DFT results

Calculations on a pair made of a Si dopant on a Ga site and a Ga vacancy in wurtzite GaN (charge 0, spin 1, about C1 symmetry, nucleus: Ga with 4 N at 1.91 to 1.99 Å, 5.15 Å from the atom with the most spin) with HSE (remark: the ground state is unsure; the isotropic part lacks core polarization) yield a ⁶⁹Ga isotropic hyperfine coupling of -55.0 MHz and an axial hyperfine coupling constant b of ⁶⁹Ga (with A∥ = a + 2b) of 0.55 MHz.
Calculations on a pair made of a Li dopant on a Zn site and a N dopant on an O site in InGaZnO4 (space group P2/m, monoclinic) (Ga and Zn ordered in rows, charge +3, spin 1/2, on the O site with 2 Ga and 2 Zn at a mean 1.99 Å, about C1 symmetry, nucleus: Ga with 5 O at 1.86 to 2.12 Å, 3.25 Å from the atom with the most spin) with PBEsol on HSE06 geometries (remark: the isotropic part lacks core polarization) yield a ⁶⁹Ga isotropic hyperfine coupling of 47.0 MHz and an axial hyperfine coupling constant b of ⁶⁹Ga (with A∥ = a + 2b) of 3.45 MHz.
Calculations on Zn on Ga's site in beta-Ga2O3 (space group C2/m) (charge +1, spin 1, on the Ga site with 4 O at a mean 1.84 Å, about Cs symmetry, nucleus: Ga with 6 O at 1.92 to 2.06 Å, 2.04 Å from the atom with the most spin, mean of 2 alike) with HSE (remark: the isotropic part lacks core polarization) yield a ⁶⁹Ga isotropic hyperfine coupling of -24.1 MHz and an axial hyperfine coupling constant b of ⁶⁹Ga (with A∥ = a + 2b) of 0.14 MHz.
With HSE, we obtain for a pair made of a N dopant on an As site and a Ga vacancy in zinc-blende GaAs (space group F-43m, cubic) (charge -2, spin 1/2, about C1 symmetry, nucleus: Ga with 4 As at 2.47 to 2.50 Å, 5.77 Å from the atom with the most spin) (remark: the isotropic part lacks core polarization) a ⁶⁹Ga isotropic hyperfine coupling of 42.4 MHz and an axial hyperfine coupling constant b of ⁶⁹Ga (with A∥ = a + 2b) of 11.2 MHz.